Calculated properties

Q: What does r²SCAN give for Pb3AgLa5 [P6_3/mcm, no. 193]?
A: The states at the Fermi level per eV per atom of its element (La 5d) is 0.71, the states at the Fermi level per eV per atom of its element (La 4f) is 0.059, the states at the Fermi level per eV per atom of its element (Ag 4d) is 0.014, the states at the Fermi level per eV per atom of its element (Pb 6s) is 0.007 and the states at the Fermi level per eV per atom of its element (Pb 6p) is 0.11.

Task: estimate the r²SCAN result for ZnCuPtMg [F-43m, no. 216].
Answer: states at the Fermi level per eV per atom of its element (Pt 5d) 0.22, states at the Fermi level per eV per atom of its element (Cu 3d) 0.078 and states at the Fermi level per eV per atom of its element (Zn 3d) 0.007

Task: estimate the r²SCAN result for Rh6GeB3 [P2_1/m, no. 11].
Answer: states at the Fermi level per eV per atom of its element (Rh 4d) 0.88, states at the Fermi level per eV per atom of its element (Ge 4s) 0.065, states at the Fermi level per eV per atom of its element (Ge 4p) 0.22 and states at the Fermi level per eV per atom of its element (B 2p) 0.11

Task: estimate the r²SCAN result for Sc3GaO [C2/m].
Answer: states at the Fermi level per eV per atom of its element (Sc 3d) 0.68, states at the Fermi level per eV per atom of its element (Ga 4s) 0.010, states at the Fermi level per eV per atom of its element (Ga 4p) 0.24 and states at the Fermi level per eV per atom of its element (O 2p) 0.038